Computed values

When a Cd-for-Al substitution (Cd(Al)) (site 5 of 6) in Al6P2AsSb3 in Pmm2, No. 25 (1 out of 24) is calculated with MACE-MPA-0 (machine-learned potential), the substitution energy is 0.53 eV.
When Mg substituting for Ga (site 2 of 4) in InGa2N3 in P3m1 (1 in 12) is calculated with PBEsol (remark: doubtful), the substitution energy is 0.65 eV.
When a Sn-for-Sc substitution (Sn(Sc)) in Ge2Sc2Te5 in P-3m1, No. 164 (1 out of 8) is calculated with LDA (remark: doubtful: it includes the strain energy of another functional's geometry), the substitution energy is 2.49 eV.
When a P-for-Se substitution (P(Se)) in ordered SnS1.5Se0.5 in P3m1, No. 156 (1 out of 4) is calculated with PBEsol+D3(BJ) (remark: doubtful: it includes the strain energy of another functional's geometry), the substitution energy is 1.87 eV.
When a Sb-for-Mo substitution (Sb(Mo)) in MoSSe in P-3m1, No. 164 (biaxially strained by -3% in the ordered crystal's own (0001) plane, 1 out of 8) is calculated with optB88-vdW (remark: doubtful: it includes the strain energy of another functional's geometry), the substitution energy is 6.41 eV.
When a La-for-Ca substitution (La(Ca)) in novgorodovaite (CaCH2O3Cl) (1 out of 4) is calculated with SCAN (remark: doubtful: it includes the strain energy of another functional's geometry), the substitution energy is -0.23 eV.
When a Sb-for-Ca substitution (Sb(Ca)) in infinite-layer CuCaO2 (1 out of 8) is calculated with PBE (remark: doubtful: it includes the strain energy of another functional's geometry), the substitution energy is 4.49 eV.
We ran PBEsol on a Ti-for-Mo substitution (Ti(Mo)) (site 1 of 2) in δ-MoN in P6_3mc, No. 186 (1 out of 16) (remark: doubtful: it includes the strain energy of another functional's geometry) and found that its substitution energy is -2.38 eV.
We ran PBEsol on a Ge-for-In substitution (Ge(In)) in InZr2C MAX phase (1 out of 8) and found that its substitution energy is -0.34 eV.
We ran r2SCAN+D3(BJ)-ATM on an Al-for-Si substitution (Al(Si)) (site 2 of 6) in Si3CGe2 in Cm, No. 8 (1 out of 18) and found that its substitution energy is -0.20 eV.
When a Ga-for-Nb substitution (Ga(Nb)) in NbSi3C4 in P3m1, No. 156 (1 out of 4) is calculated with LDA (remark: doubtful: it includes the strain energy of another functional's geometry), the substitution energy is 0.07 eV.
When a B-for-C substitution (B(C)) in alpha-LaC2 (1 out of 16) is calculated with r²SCAN, the substitution energy is 0.85 eV.
We ran PBEsol on a S-for-Cl substitution (S(Cl)) (site 2 of 2) in ordered Ca3AsCl1.5Br1.5 in P-4m2, No. 115 (1 out of 6) and found that its substitution energy is 2.09 eV.
When a Ge-for-N substitution (Ge(N)) in CuAu-ordered Al0.5Ga0.5N in P-4m2, No. 115 (1 out of 16) is calculated with LDA, the substitution energy is 7.17 eV.
We ran PET-MAD-S 1.6+D3(BJ) (machine-learned potential) on a Nb-for-Hf substitution (Nb(Hf)) in SnHfS4 in P2/m, No. 10 (biaxial ε_∥ = +1.5% in (100) (parent hex. {0001}), 1/4 substitution) and found that its substitution energy is 1.91 eV.
When a P-for-Se substitution (P(Se)) in ordered MnS0.5Se0.5 in R-3m, No. 166 (1 out of 7) is calculated with PET-OMat-S (machine-learned potential), the substitution energy is 0.25 eV.
We ran r²SCAN on a Nb-for-Hf substitution (Nb(Hf)) (site 1 of 2) in ordered Hf0.75Zr0.25O2 in Amm2, No. 38 (1 out of 6) (remark: doubtful) and found that its substitution energy is 3.41 eV.
We ran r²SCAN on a Nb-for-Zr substitution (Nb(Zr)) in C15 V2Zr (1 out of 8) and found that its substitution energy is -0.34 eV.
When a Ta-for-Sn substitution (Ta(Sn)) (site 2 of 2) in ordered Sn0.75Ge0.25O2 in Immm, No. 71 (1 out of 6) is calculated with PBEsol (remark: doubtful: it includes the strain energy of another functional's geometry), the substitution energy is -3.09 eV.
We ran SevenNet-0 (machine-learned potential) on a Pb-for-Ge substitution (Pb(Ge)) in Pd2CaGe2 in I4/mmm, No. 139 (1 out of 10) and found that its substitution energy is 0.79 eV.
When a P-for-N substitution (P(N)) (site 3 of 4) in ordered Al0.5In0.5N in Cm, No. 8 (1 out of 16) is calculated with r2SCAN+D3(BJ) (remark: doubtful: it includes the strain energy of another functional's geometry), the substitution energy is 2.30 eV.
We ran PBE+D3(BJ) on a Bi-for-Mo substitution (Bi(Mo)) in ordered W0.5Mo0.5SSe in P-6m2, No. 187 (1 out of 4) and found that its substitution energy is 5.26 eV.
When a Pb-for-Al substitution (Pb(Al)) (next to 3 As and 1 P) in Al2GaP2As in P3m1, No. 156 (1 out of 8) is calculated with r2SCAN+D3(BJ) (remark: doubtful: it includes the strain energy of another functional's geometry), the substitution energy is 2.70 eV.
We ran PET-OMat-S (machine-learned potential) on a Mg-for-In substitution (Mg(In)) (site 1 of 3) in SnIn7Au4 in P-43m, No. 215 (1 out of 14) and found that its substitution energy is -0.46 eV.